| Crystal | Space group | System | Theory | Remark | Ionization energy [eV] | experiment |
|---|---|---|---|---|---|---|
| Sb2STe2 | R3m | sheet, 1 layer | HSE03 | doubtful | 4.98 | - |
| tetragonal hafnium oxide (101) | - | 8.8 Å thin film | PBE | - | 6.75 | - |
| gallium aluminum arsenide (Ga₂Al₃As₅) | - | film, in (100) orientation,, approximately 8 Å thick, {110} in cubic notation, with antimony replacing the outermost arsenic | PBE | - | 4.58 | - |
| cadmium arsenide (CdAs) | - | film, in (010) orientation,, around 8 angstroms thick, outermost arsenic swapped out for bismuth | PBEsol | - | 4.13 | - |
| orthorhombic scandium gallium nitride (Sc₂GaN₃) | Immm | (010) face, 8.9 Å thin film | PBEsol | - | 4.08 | - |
| monoclinic magnesium metasilicate (100) | C2/m | 10.3 Å thin film | PBEsol | - | 6.53 | - |
| layered hexagonal aluminum nitride (112̄0) | - | 6.6 Å thin film | PBEsol | - | 4.97 | AlN (P63mc): ionisation energy = 9.5 eV (air-exposed epitaxial film, unchanged after sputter and anneal, synchrotron ARUPS) |
| wurtzite indium phosphide (101̄0) | - | 7.3 Å thin film | HSE06@PBE | - | 5.61 | InP (phase not stated): ionisation energy = 5.69 eV (photothreshold) |
| R8 silicon (101̄0) | R3̄ | 8.9 Å thick hydrogen-passivated film | HSE06 | - | 5.05 | - |
| orthorhombic lutetium scandium aluminum nitride (LuScAlN₃) | Imm2 | (010) face, 4.5 Å thin film | r2SCAN | - | 3.45 | - |
| scandium aluminum nitride (ScAlN₂) | - | film, in (110) orientation,, ~8 Å slab cut parallel to the {100} planes of the cubic parent structure | HSEsol | - | 4.22 | - |
| alpha-tin monoxide | - | nanosheet, 5-layer | LDA | - | 4.45 | SnO (P4/nmm): ionisation energy = 4.65 eV (film, p-type, measured in air, photoelectron spectroscopy in air) |